Simulation summary

Crystal & Space group & System & Method & Remark & Result & experimental value \\
\hline
Ti$_3$PtZn$_2$ & P$\bar{3}$m1, No. 164 & - & SOGGA11 & - & average DOS within approximately ±0.2 eV of the Fermi level 1.310 states/eV per atom & - \\
LuAu$_2$GaS$_4$ & I$\bar{4}$, No. 82 & - & GGA-PBEsol & without LO-TO splitting & highest phonon wavenumber at q = 0 (without LO–TO splitting) 345 cm^-1 & - \\
Ti$_3$Mo$_2$Cu & P4/mmm, No. 123 & - & optB88-vdW & - & volume per atom 15.4 Å³/atom & - \\
tetragonal Heusler FeRh$_2$Sb & - & - & HSE12s & - & volume per atom 15.0 Å³/atom & - \\
NbAsP & C2/m, No. 12 & - & GGA-PBEsol & - & volume per atom 16.8 Å³/atom & - \\
Nb$_6$NiAu & Pm$\bar{3}$, No. 200 & - & SevenNet-l3i5 (machine-learned potential) & - & volume per atom 17.4 Å³/atom & - \\
Cs2TlVSe4 & I-42m & -2.25% uniaxial strain along [110] & MACE-MPA-0+D3(BJ) (machine-learned potential) & - & lowest Γ-point phonon frequency excluding acoustic modes (imaginary reported as negative) 25.81 cm^-1 & - \\
Ba$_2$In$_3$Sn & Cm, No. 8 & - & GGA-PBEsol & - & compression modulus 37 GPa & - \\
La$_2$O$_2$Te & P$\bar{3}$m1, No. 164 & - & r²SCAN & - & effective mass of electrons 0.71 m_e & - \\
CdGeN2 & I-42d & - & GGA-PBEsol & - & formation energy -0.07 eV per atom & - \\
Pt$_4$Pd$_3$Si & I4/mmm, No. 139 & under +1.12% shear between [110] and [001] & GGA-PBEsol & - & lowest Γ-point phonon frequency excluding acoustic modes (imaginary reported as negative) 74.11 cm^-1 & - \\
Mg$_2$SnPbS$_2$Se$_2$ & Cm, No. 8 & - & PET-OMAD-S+D3(BJ) (machine-learned potential) & - & volume per atom 21.5 Å³/atom & - \\
cinnabar (HgS) & P3$_2$21, No. 154 & ε = +1.5% along [0001], all other strain components zero & HSE06+D3(BJ) & - & theoretical lowest direct band-gap energy E$_{dir}$ 2.368 eV & unstrained HgS (cinnabar (alpha), P3121): band gap = 2.1 eV (direct) \\
Ba$_2$V$_2$Se$_2$OF$_2$ & I4/mmm, No. 139 & ε = +1.5% along [100], all other strain components zero & r²SCAN & not the ground state & mean nearest-neighbour (NN) spacing 2.502 angstrom; minimum first-shell coordination distance d$_{min}$ of F 2.641 angstrom; distance from fluorine to the furthest atom in its first coordination sphere 3.053 angstrom & - \\
CdIn$_2$SnO$_6$ & R3, No. 146 & - & MS1 & - & theoretical lowest direct band-gap energy E$_{dir}$ 1.450 eV & - \\
Cu2GeCl6 & R-3 & - & r²SCAN & doubtful & directionally averaged hole effective mass (harmonic mean) 4.415 m_e & - \\
ThOsH$_6$ & R$\bar{3}$m, No. 166 & at a pressure of 4 GPa & AK13 & - & average electronic part of the relative permittivity 7.790; long-wavelength index of refraction (isotropic average) 2.791; optical anisotropy Δn (n$_e$ − n$_o$) 0.090 & - \\
RbKPdCl$_4$ & Pmmm, No. 47 & - & PET-MAD-S 1.6 (machine-learned potential) & - & volume per atom 30.8 Å³/atom & - \\
KNa$_4$CuO$_2$Se & P4/mmm, No. 123 & ε = +3% along [001], all other strain components zero & N12 & - & lowest Γ-point phonon frequency excluding acoustic modes (imaginary reported as negative) -124.3 cm^-1; average electronic part of the relative permittivity 3.508; long-wavelength index of refraction (isotropic average) 1.873 & - \\
MgZn$_3$Se$_2$STe & Pm, No. 6 & - & GGA-PBEsol & doubtful & static dielectric constant 9.7 & - \\
zinc-blende ZnSe & F-43m & +1.5% uniaxial strain along [110] & HSE & - & theoretical lowest direct band-gap energy E$_{dir}$ 2.356 eV & unstrained ZnSe (F-43m): band gap = 2.69 eV \\
HfTiRuPtSb2 & Cc, no. 9 & uniaxial strain ε = +1.6% along [010] & r²SCAN & without LO-TO splitting & highest phonon wavenumber at q = 0 (without LO–TO splitting) 253 cm^-1 & - \\
Sn$_3$WS$_6$Se$_2$ & P3m1, No. 156 & - & rVV10 & - & compression modulus 38 GPa & - \\
FePdPt$_2$ & P4/mmm, No. 123 & +0.75% [110] uniaxial strain & LAK & doubtful & ⟨v$_F$⟩ 4.399 10⁵ m/s; electron spin polarization in an energy window around E$_F$ -54.28 % & - \\